Calculations on the gas-phase abstraction Ir(EtCp)(CO)2 + NH2 → Ir(cyclo[C(CH2CH2)CHCHCHCH])(CO)2 + NH3 with ωB97X-D3(BJ) yield a Δ‡S at 298 K and 1 bar (doublet PES, referenced to separated reactants) of -152.7 J/(mol K) and a ZPE(TS) − ΣZPE(isolated reactants) for the doublet path of -1.6 kJ mol⁻¹.

Calculations on MoI4(ads) → MoI3(ads) + I(ads) on Si-terminated Mo3Si(110), CH3-precovered at 7.4 nm⁻² (1.35 nm² cell) with harmonic transition-state theory on RPBE//rev-vdW-DF2 (remark: the layer has a lower arrangement that the search missed; the layer rearranges into a higher form than its reference, and a lower one may exist; only an estimate, as no saddle converged; may be too fast, as any rise to the separated fragments isn't counted; the reactant is unbound in this method, so this means little) yield a log10 k_f(200 °C) in s⁻¹ of -6.6, a log10 k_f(300 °C) in s⁻¹ of -3.4 and a log10 k_f(400 °C) in s⁻¹ of -1.1.

Calculations on the band of the antisymmetric C-H stretch of CH3 bonded to O (the lower in wavenumber of 2 such; one mode per cell) at the reacting site after the step O-H* + O-Hf(OMe)3* → (O)2Hf(OMe)2* + MeOH (earlier: Hf(OMe)4 monomer binds at O-H and loses OMe as MeOH) on a-SiO2 (4.1 OH/nm²) (1.5 nm² cell) with r²SCAN+rVV10 (remark: not checked against measurements; one small patch, and a learned potential made the glass; the product may have lower forms) yield an IR intensity per cell with the field normal to the surface of 24 km/mol.

Calculations on the gas-phase ligand exchange Ru(Me-amd)2(CO)2 + BCl3 → Ru(Me-amd)Cl(CO)2 + BCl2N(C(CH3)(NCH3))(CH3) (Me-amd: N,N'-dimethylacetamidinate) with ωB97M-V//ωB97X-D3(BJ) (remark: not checked against measurements) yield a 298 K enthalpy of the transition structure for elementary step 1 of 2 on the singlet PES relative to infinitely separated reactants of -79.1 kJ mol⁻¹.